First-principles data

Crystal  Space group  System  Functional  Remark  Result
trigonal BaGeMoO6  P312  -  DFT-r2SCAN  has imaginary modes; without LO-TO splitting  highest-frequency Γ mode without LO–TO splitting 776 cm-1
P-Cu2S4W  -  -  r2SCAN+rVV10 and r2SCAN  -  maximum squared thickness-shear coupling factor 0.4 %; maximum effective transverse piezoelectric coefficient e31,f 0.10 C m⁻²; maximum piezoelectric energy-harvesting figure of merit (FOM) 0.2 GPa
SrAl4Sb2O12  I4/m  at 600 K  DFT-r2SCAN  -  cutoff frequency for 50% of the phonon heat transport 83 cm-1; cutoff frequency for 90% of the phonon heat transport 357 cm-1
orthorhombic AlMnO5Y  Pbam  at 300 K  r2SCAN+U  -  cutoff frequency for 50% of the phonon heat transport 88 cm-1; cutoff frequency for 90% of the phonon heat transport 227 cm-1